clean RuAl(110), surface Ru atom (bonded to 6 Al and 4 Ru, and to 2 C of the adsorbate; 0.2 Å above the adsorbate-free surface's top heavy atom; one of 2 alike) beside intact adsorbed pyridine, adsorbate coverage of 1.00 per nm² / r2SCAN ΔSCF on r2SCAN+rVV10 geometries (remark: its lab check passed, but had no case like this; its calibration, in a metal, may not carry over) / binding energy of the Ru 3d5/2 photoemission line (zero at the Fermi level, calibrated using one measured line) 278.93 eV